{"compound": "O0.5714In0.1429Ga0.1429Zn0.1429 glass", "system": "Li_i, site-averaged, EF at the VBM, referenced to bcc Li", "method": "r2SCAN", "remark": "the same calculation in HSE06 failed its lab check; a learned potential made the glass", "defect formation energy (q = +1) [eV]": -3.91}
{"compound": "amorphous Si3N4", "system": "interstitial H, mean over sites, Fermi level at the valence band's top, against H2 molecules", "method": "HSE06", "remark": "this method failed its lab check in oxides; a learned potential made the glass", "defect formation energy (q = +1) [eV]": -1.98, "defect formation energy (q = -1) [eV]": 2.72}
{"compound": "Si0.4N0.4O0.2 glass", "system": "O_N, averaged over sites, EF = E_VBM, relative to O2 and N2 molecules", "method": "HSE06", "remark": "this method failed its lab check in oxides; a learned potential made the glass; a lower structure may be missing", "defect formation energy (q = +1) [eV]": -3.64, "defect formation energy (q = 0) [eV]": -0.65}
{"compound": "O0.4545Si0.3636N0.1818 glass", "system": "Ni_i, site-averaged, EF at VBM, μ_Ni from fcc Ni", "method": "r2SCAN", "remark": "the same calculation in HSE06 failed its lab check in oxides; a learned potential made the glass", "defect formation energy (q = +2) [eV]": 0.72, "defect formation energy (q = +1) [eV]": 0.84, "defect formation energy (q = 0) [eV]": 2.83}
{"compound": "amorphous Ta2O5", "system": "Pd on Ta's site, mean over sites, Fermi level at the valence band's top, against fcc Pd and bcc Ta", "method": "r2SCAN", "remark": "the same calculation in HSE06 failed its lab check; a learned potential made the glass", "defect formation energy (q = 0) [eV]": 11.27, "defect formation energy (q = -1) [eV]": 12.01, "defect formation energy (q = -2) [eV]": 13.50, "defect formation energy (q = -3) [eV]": 15.31, "defect formation energy (q = -4) [eV]": 18.70}
{"compound": "O0.6667Ti0.3333 glass", "system": "S_Ti, mean over sites, Fermi level at the valence band's top, against orthorhombic S8 and ω-Ti", "method": "r2SCAN", "remark": "the same calculation in HSE06 failed its lab check; a learned potential made the glass", "defect formation energy (q = +2) [eV]": 2.58, "defect formation energy (q = +1) [eV]": 5.40, "defect formation energy (q = 0) [eV]": 7.03, "defect formation energy (q = -1) [eV]": 10.03}